An O atom (bonded to 2 Ga and 1 Zn; 2.88 Å from the defect) at an O vacancy (charge 0; the missing O was bonded to 1 In and 2 Ga; nearest metals Ga at 1.6 Å, Ga at 1.6 Å, In at 2.9 Å, Ga at 3.1 Å and Zn at 3.1 Å) in amorphous In-Ga-Zn oxide (In:Ga:Zn = 1:2:1) was studied in LAK on r²SCAN geometries (remark: such values missed their lab check; a learned potential made the glass), where its C_Q(¹⁷O) equals -4.82 MHz.
the gas-phase reaction SiCl(CH3)2(NH2) + NH3 → SiCl(CH3)(NH2)2 + CH4 was studied in transition-state theory with Eckart tunneling on PW6B95-D3(BJ)//ωB97X-D3(BJ) (remark: the same calculation in ωB97M-V missed its lab check on rates), where its log10 of the bimolecular rate constant in cm³/(molecule·s) at 100 °C (high-pressure limit) equals -37.5, its log10 of the bimolecular rate constant in cm³/(molecule·s) at 200 °C (high-pressure limit) equals -32.7, its log10 of the bimolecular rate constant in cm³/(molecule·s) at 300 °C (high-pressure limit) equals -29.5 and its log10 of the bimolecular rate constant in cm³/(molecule·s) at 400 °C (high-pressure limit) equals -27.1.
Li interstitial at the C-core Lomer dislocation in SiC [F-43m, #216] (Burgers vector 1/2⟨110⟩, line along ⟨110⟩, glide plane (001), core structure: 5/7 ring, one defect per 12.3 Å of line) was studied in r2SCAN meta-GGA (remark: the crystal between the cell's cores is strongly sheared), where its nearest-neighbor distance of Li in bulk, q = +1 equals 1.89 Å and its Löwdin charge of Li in the bulk, charge state +1 equals 0.78 e.
thermal atomic layer deposition of Rh on Rh(100) using [RhCl(CO)2]2 and O3 (doses: 10 Pa for 2 s then 100 Pa for 10 s, with 5 s purges) was studied in a mean-field microkinetic model on rev-vdW-DF2 (worse than guessing on published processes) (remark: this model missed its lab check; the model has no sink for the precursor's carbon, so any that stays limits growth; no sign that the precursor is stable; saturation is unsure, as dense layers rebuild the surface; the film may be impure; by-products leave only because the model's crowding weakens their binding), where its ALD process window, max. temperature (50–400 °C scanned) equals 225 °C.
A C atom (in C2H6In; bonded to 3 H and In; one of 2 alike) of the adsorbed product of the step O-H* + InMe3 → O-InMe2* + CH4 on hydroxylated hexagonal La2O3(0001) (10.0 OH/nm²) (adsorbed at a surface density of 0.83 × 10¹⁴ per cm²) was studied in r²SCAN ΔSCF on r²SCAN+rVV10 geometries (remark: not checked against measurements; one of several forms of this termination; the surface is metastable, as it has a lower form; the product may have lower forms), where its initial-state C 1s binding energy shift vs. C bonded to 3 H and In in gas-phase InMe3 equals -0.33 eV.
the gas-phase dissociative electron attachment e⁻ + Sb(SiMe3)Cl2 → Sb(SiMe3)Cl + Cl⁻ was studied in r²SCAN-D4//ωB97X-D3(BJ) (remark: not checked against measurements), where its thermochemical threshold at 0 K equals -0.21 eV.
CO* → C* + O* on F-precovered Ru(0001) (11.8 F atoms/nm²) (supercell area of 1.02 nm²) was studied in rev-vdW-DF2 (remark: this method missed its lab check on clean surfaces' barriers; the barrier may be far too high, as the path may not begin at the reactant's lowest pose), where its forward activation barrier from the adsorbed reactant equals 3.66 eV, its reverse activation energy relative to the separately adsorbed products equals 1.87 eV, its transition-state energy relative to the gas-phase reactant equals 2.20 eV and its change in apparent activation energy relative to the clean surface, both measured from the gas phase equals 2.20 eV.
Within RPBE//r²SCAN+rVV10, the reaction OH(surface) + 1/2 Cl2(g) → Cl(surface) + 1/2 O2(g) + 1/2 H2(g) on hydroxylated monoclinic ZrO2(001), with 7.5 bridging OH per nm², after replacing 0.9 OH per nm² by Cl (1.07 nm² supercell) (remark: not checked against measurements) is found to have a mean reaction energy between zero coverage and this coverage of 1.49 eV.
An O atom (bonded to 1 In and 3 Zn; 2.91 Å from the defect) at an O vacancy holding one H (charge -1; as H on metal; the missing O was bonded to 1 In and 2 Zn; nearest metals Zn at 1.8 Å, Zn at 2.0 Å, In at 2.1 Å, In at 3.3 Å and Ga at 3.4 Å) in amorphous indium gallium zinc oxide with an atomic ratio of In:Ga:Zn = 3:1:2 was studied in HSE06 on r²SCAN geometries (remark: such values missed their lab check; a learned potential made the glass; it may ionize in a larger cell; metals trap two of the electrons, and in HSE06 such forms are almost never as stable as charge +1), where its C_Q(¹⁷O) equals 2.77 MHz.
An As atom (bonded to 3 H, and to Hf of the surface) of intact adsorbed AsH3 on fluorinated monoclinic HfO2(001) with 7.6 × 10¹⁴ bridging F atoms/cm² (adsorbed at a surface density of 0.95 × 10¹⁴ per cm²) was studied in r²SCAN ΔSCF on r²SCAN+rVV10 geometries (remark: its lab check passed, but had no case like this; one of several forms of this termination; the surface is metastable, as it has a lower form; its calibration, in a metal, may not carry over), where its As 3d5/2 core-level binding energy (CLBE, from the surface's pre-adsorption vacuum level, aligned to one measured peak) equals 48.93 eV.
Within r²SCAN on r²SCAN+rVV10 geometries, one CO molecule in a-TiSi2O6 (at the minimum-energy site of one simulation cell, centre 2.92 Å from the closest atom of the guest-free glass, closest contact C···Ti = 2.50 Å) (remark: not checked against measurements; a learned potential made the glass; bonds of the glass change) is found to have a solution energy E_sol (gas-phase reference, negative = bound) of -0.15 eV.
S on Si's site with added H near the interface of SiO2 on Si0.75Ge0.25(001) strained to Si (3.9 Å from interface 1 on the Si0.75Ge0.25 side) was studied in TASK (remark: one site in one model; shallow levels aren't counted), where its lowest-energy charge state with the Fermi level at the Si0.75Ge0.25 valence band edge equals 1 e and its lowest-energy charge state with the Fermi level at the Si0.75Ge0.25 CBM equals 0.00 e.
Ga-site-doped GaN (P63mc, [Hg]/([Hg]+[Ga]) = 2.78%, N_Hg = 1.2×10²¹ cm⁻³) (host at its undoped r2SCAN lattice constants, with an ordered array of neutral impurities) was studied in r2SCAN meta-GGA (remark: not checked against measurements), where its mean normal strain (εxx + εyy + εzz)/3 on freeing the cell equals 0.394 %, its stress-free strain along c equals 0.589 %, its basal-plane strain upon cell relaxation equals 0.297 %, its linear lattice strain per unit dopant concentration equals 3.23 Å³ and its calculated band gap change due to dopant-induced lattice strain alone equals -0.089 eV.
One impact of a neutral 50 eV Ar atom on bare TiN(100) surface (launched straight down at a 0 K slab, toward a spot 0.1 Å from the middle of the widest space between top atoms, on a line 1.40 Å from one top N and 1.58 Å from a second, depths counted down from the highest host atom, negative values lying above it) was studied in r²SCAN molecular dynamics (remark: one trajectory, not a mean), where its projectile KE after 29.7 fs equals 11.76 eV, its projectile KE after 94.5 fs equals 2.49 eV, its projectile KE after 137.8 fs equals 6.54 eV, its projectile KE after 159.8 fs equals 7.86 eV and its projectile KE after 190.6 fs equals 8.02 eV.
Within r²SCAN+rVV10, the reaction NH3(g) + CH3* → NH2* + CH4(g) (exchange with a surface group; the molecule's H atom bonds to the surface group's C atom, and the rest of the molecule stays on the surface) at a surface Ga atom on otherwise clean GaN(10-10) under +1.5% in-plane strain (H adsorbed on a neighbouring N atom, 1.35 nm² slab cell) is found to have a transition-state interatomic distance of the H–C bond made in the reaction of 1.28 Å, a d(N–H) at the TS (bond cleaved) of 1.56 Å, a d(Ga–C) at the TS (bond cleaved) of 2.22 Å and a lower bound on the imaginary vibrational wavenumber of the transition state of 856 cm⁻¹.
Within r2SCAN meta-GGA, Ag on Si's site in zinc-blende SiGe [F-43m] (an ordered alloy, net spin 2 μB at charge -1 and 1 μB at charge -2) (remark: the spin is unsure; such energies were too low in their lab check) is found to have an optical ionization energy (vertical) for electron detrapping from charge -2 of 0.12 eV and a vertical emission energy for radiative capture of a hole by the defect in charge state -2 of 0.66 eV.
A B monovacancy in hexagonal BN (total magnetization (μB): 1 for q = -2, 0 for q = -3, metastable minimum for q = -3) was studied in HISS (remark: an unsure charge correction), where its configuration-coordinate difference ΔQ between the q = -2 and q = -3 equilibrium geometries equals 1.86 amu^½ Å and its maximum atomic displacement between charge states -2 and -3 equals 0.31 Å.
Within r2SCAN meta-GGA, Co diffusing by the vacancy mechanism in IrAl [Pm-3m, #221] (substituting for Al, as a complex with a vacant Al site) is found to have a QTAIM charge of Co in the ground-state configuration of 0.53 e, a local magnetic moment on Co in the most stable configuration of 2.04 μ_B, a ΔV_rel (ground state) of -8.3 Å³, a shortest Co–Ir interatomic distance in the most stable configuration of 2.60 Å and a shortest Co–Al interatomic distance in the most stable configuration of 2.94 Å.
The band of the O-H stretch of OH bonded to Ga and Mo (one mode per cell) at the reacting site after the step O-H* + MoO2Cl2 → O-MoO2Cl* + HCl on amorphous InGaZnO4 with 6.9 OH per nm² (1.2 nm² cell) was studied in GGA-PBEsol (remark: such values missed their lab check in r2SCAN+rVV10; one small patch, and a learned potential made the glass; the product may have lower forms), where its ω_harm equals 3670 cm⁻¹.
A pair made of an Al monovacancy and O-site N in θ-Al2O3 (charge -2, spin 1, on the Al site with 4 O at a mean 1.77 Å and the O site with 3 Al at a mean 1.83 Å, about Cs symmetry, nucleus: Al with 5 O at 1.84 to 2.09 Å and 1 N at 1.93 Å, 1.93 Å from the atom with the most spin, mean of 2 alike) was studied in DD-PBE0 on HSE06 geometries (remark: the isotropic part lacks core polarization), where its isotropic ²⁷Al HFCC equals -11.1 MHz and its ²⁷Al anisotropic hyperfine constant b (A∥ = a + 2b) equals 2.64 MHz.
Within r2SCAN meta-GGA, Cu-site Ca in CuAl2 [I4/mcm, #140] is found to have a Ca site moment, m(Ca) of 0 μ_B, an Ω_rel of 27.9 Å³, a minimum Ca-Cu distance of 2.58 Å and a minimum Ca-Al distance of 2.73 Å.
Cr interstitial in hydrogenated amorphous silicon nitride (a-SiN:H, 20 at.% H) (charge q = +2, EF − E_VBM = Eg/2, mean of the per-cell minimum-energy sites) was studied in HSE06 on r²SCAN geometries (remark: not checked against measurements; the glass is a bond-switching model; the guest binds to a flaw of the glass in some cells), where its insertion energy relative to an isolated Cr atom equals -1.61 eV.
Within LAK on r²SCAN geometries, a Zn atom (bonded to 4 O; 3.57 Å from the defect) at an O vacancy holding two H (charge 0; as one H on metal and a hydroxyl; the missing O was bonded to 2 In and 1 Ga; nearest metals Ga at 1.9 Å, In at 2.3 Å, In at 2.5 Å, Zn at 3.2 Å and Zn at 3.8 Å) in amorphous indium gallium zinc oxide with an atomic ratio of In:Ga:Zn = 5:1:6 (remark: such values missed their lab check; a learned potential made the glass; it may ionize in a larger cell) is found to have a ⁶⁷Zn quadrupolar coupling constant C_Q of -19.3 MHz.
The etch step (*NH)2(*O)SiF + HCl(g) → (*NH)(*O)SiClF + *NH2 (HCl breaking the Si-N back bond) on a-Si2N2O slab carrying 1.7 NH2, 3.4 OH and 3.4 NH per nm² of surface (at the Si initially coordinated to one F (1.59 Å), one O (1.64 Å) and two N (1.69, 1.71 Å), cleavage of its 1.71 Å bond, 1.18 nm² surface cell) was studied in r²SCAN+rVV10 (remark: a proton is already shared or passed in the adsorbed state; one patch of a glass that a learned potential made; one site of one small amorphous model; the saddle covers only a later part of the step; the surface is metastable, as it has a lower form), where its zero-point energy term ΔZPE in the reaction barrier from the adsorbed state equals 0.04 eV.